Y₂Rh₄Ga₃BC₂ in Amm2
functional: PET-MAD-S 1.6 (machine-learned potential)
volume: 16 Å3/atom

Ca₄N₂HI in R-3m
functional: r2SCAN
ρ_calc: 3.397 g/cc
⟨dNN⟩: 2.585 angstrom
cell parameter a: 3.698 angstrom
lattice constant c: 39.16 angstrom
mean distance between the Ca site and its first-shell neighbors: 2.533 angstrom

Ca₃SiO in Imma, (001) biaxial strain, ε = -2%
functional: r2SCAN
strain energy per atom: 8.029 meV per atom
average in-plane stress (σxx + σyy)/2 (tensile > 0): -3.189 GPa

intermetallic TiNi₃ in Pm-3m, same cell size and shape as TiRh₃
functional: r2SCAN+rVV10
calculated electronic band gap: 0.0 eV

In₂Ga₃P₂Sb₃ in R3m
functional: PBEsol
calculated electronic band gap: 0.0 eV

Si3CGe2 in I-4m2
functional: GFN1-xTB (tight binding)
volume: 18 Å3/atom

Ti2VSi2Ge in Cmmm
functional: PBEsol
room-temperature resistivity: 54 μΩ-cm

MnP-type WP, (010) biaxial strain, ε = +2%
functional: r2SCAN-L
mean density of states in a window of roughly ±0.2 eV centred on EF: 0.511 states/eV per atom
strain energy per atom: 15.71 meV per atom
average in-plane stress (σxx + σyy)/2 (tensile > 0): 8.379 GPa

yttrium titanium tin germanide Y₄Ti₄Sn₃Ge in I4mm
functional: HSE03
total magnetic moment per atom: 0.2 Bohr magnetons per atom

strontium bismuth sulfide SrBi₂S₄ in R-3m
functional: LDA
directionally averaged hole effective mass (harmonic mean): 0.388 m₀

Sc2CSb in P63/mmc
functional: MS1
volume: 18 Å3/atom

scandium gallium aluminum nitride ScGaAl₂N₄ in Cm, uniaxial strain ε = -1% along [001]
functional: PBEsol
strain energy per atom: 0.791 meV per atom
σ_uniaxial (tensile > 0): -2.028 GPa

intermetallic AuCu₄Sn₃ in Pmm2
functional: MS-B86bl
remark: doubtful: it includes the strain energy of another functional's geometry
formation enthalpy: 0.0 eV/atom

Ba2GeO4 in I4/mmm, +2% uniaxial strain along [001]
functional: LDA
remark: without LO-TO splitting
ω_max(Γ): 525 cm^-1

indium gallium sulfide InGaS₃ in Cmc2₁
functional: r2SCAN+D3(BJ)
volume: 22 Å3/atom

CdI2-type SiS₂, uniaxial strain ε = +0.5% along [11-20]
functional: r2SCAN+D3(BJ)
strain energy per atom: 0.287 meV per atom
σ_uniaxial (tensile > 0): 1.010 GPa